DFT results

O6 Ra2 Te1 Zn1 (space group Fm-3m, No. 225) / PET-MAD-S 1.6 (machine-learned potential) / bulk modulus K 109 GPa
Ca2 F6 Sr1 (space group P-31m, No. 162) / r²SCAN+D3(BJ) (remark: without LO-TO splitting) / highest-frequency Γ mode without LO–TO splitting 399 cm⁻¹
ScTaO4 (space group C2/c) / r2SCAN meta-GGA / volume 11.0 Å³/atom
Fe1 Ni5 (space group P4/mmm, No. 123) / EAM (force field) / bulk modulus K 166 GPa
Pb5 S5 Se1 Sn1 (space group P3m1, No. 156), +1.2% biaxial strain in the (0001) plane / r2SCAN meta-GGA / a 4.279 angstrom / lattice constant c 20.48 angstrom / ρ 7.128 g/cm³ / average nearest-neighbor distance 2.983 angstrom / shortest Se nearest-neighbour distance 3.026 angstrom / maximum first-shell Se–neighbour separation r_max 3.069 angstrom
Hf2 Ir3 Mg1 (space group P4/mmm, No. 123) / DFT (PBEsol) / minimum optical phonon frequency ω_min at the Γ point (imaginary modes negative) 67.92 cm⁻¹
BaSr4 (space group R-3m) / HSE06 hybrid DFT / formation energy from the elements 0.02 eV atom⁻¹
ordered In0.25Ga0.5Al0.25As (space group Pmm2, No. 25), +2.4% biaxial strain in the (100) plane / r2SCAN meta-GGA / volume 25.0 Å³/atom
Fe1 Si2 (space group P4/mmm, No. 123), -0.8% biaxial strain in the (001) plane / DFT-LDA / minimum optical phonon frequency ω_min at the Γ point (imaginary modes negative) 237.0 cm⁻¹
chalcopyrite AgGaS2 (space group I-42d) / r2SCAN meta-GGA / shear modulus (VRH average) 20.38 GPa / Young's modulus E in the Hill approximation 55.71 GPa / C11 92.27 GPa / C12 60.87 GPa / C13 60.50 GPa / C33 79.81 GPa [measured: shear modulus 19 GPa, Young's modulus 52 GPa, C11 87.9 GPa (tetragonal, single crystal, 298 K), C12 58.4 GPa (chalcopyrite, Brillouin scattering), C13 59.2 GPa (tetragonal, single crystal, 298 K), C33 75.8 GPa (chalcopyrite, Brillouin scattering)]
delafossite ScCuO2 (space group R-3m, No. 166), -2.4% uniaxial strain along [0001] / r2SCAN meta-GGA / a 3.254 angstrom / lattice constant c 16.69 angstrom / ρ 4.575 g/cm³ / average nearest-neighbor distance 1.881 angstrom / shortest Sc nearest-neighbour distance 2.118 angstrom / maximum first-shell Sc–neighbour separation r_max 2.118 angstrom [measured: unstrained ScCuO2 (delafossite, R-3m): a = 3.22, c = 17.099 Å]
ScNbFe4 (space group F-43m) / DFT (PBEsol) / formation energy from the elements -0.23 eV atom⁻¹